Calculated properties

## cubic Mg₃P₂(100)/tetragonal Cu₂CdGeSe₄(001)
r2SCAN+rVV10 results
ideal work of separation (W_sep): 0.659 J/m²
shortest nearest-neighbour distance across the interface: 2.23 Å
interface dipole barrier: -1.10 eV